Simulation summary

We ran r²SCAN0 on HfMg$_{2}$GeO$_{6}$ (R3) (remark: doubtful: it includes the strain energy of another functional's geometry) and found that its mixing energy relative to MgGeO$_{3}$ and MgHfO$_{3}$ in the R$\bar{3}$ structure is 31.37 meV atom⁻¹.